First-principles data

Task: estimate the rev-vdW-DF2 result for Sn3PbO4 in Cm.
Answer: ⟨d_NN⟩ (Pb site, 2-fold coordination) 2.319 angstrom

Q: What does PET-OMAD-S (machine-learned potential) give for Sn3SeTe2 in P-3m1 (+2.4% equibiaxial strain in (0001), other strain components zero)?
A: The lowest optical phonon frequency at Γ (imaginary shown as negative) is -41.49 1/cm.